Calculated properties

Formula & Case & Theory & Remark & Isotropic ³¹P hyperfine coupling constant [MHz] & b(³¹P) (A∥ = a + 2b) [MHz] \\
\hline
3C-gallium phosphide & ruthenium on the gallium site, charge -1, spin 1, about C3v symmetry, nucleus: P with 4 Ga at 2.36 to 2.38 Å, 5.98 Å from the atom with the most spin, mean of 3 alike & r2SCAN on HSE06 geometries & the ground state is unsure; the isotropic part lacks core polarization & 15.8 & 1.17 \\